Calculated properties

formula & space group & functional & result \\
\hline
As$_{4}$Mg$_{3}$Ni$_{4}$ & No. 71 & r²SCAN & elastic modulus c$_{11}$ 198 GPa; elastic modulus c$_{12}$ 68.8 GPa; elastic modulus c$_{13}$ 75.2 GPa; elastic modulus c$_{22}$ 211 GPa; elastic modulus c$_{23}$ 75.5 GPa; elastic modulus c$_{33}$ 199 GPa \\
SrCa2Au3 & P4/mmm & r²SCAN & elastic modulus c$_{11}$ 76.1 GPa; elastic modulus c$_{12}$ 37.8 GPa; elastic modulus c$_{13}$ 38.6 GPa; elastic modulus c$_{33}$ 80.7 GPa; elastic modulus c$_{44}$ 22.3 GPa; elastic modulus c$_{66}$ 22.2 GPa \\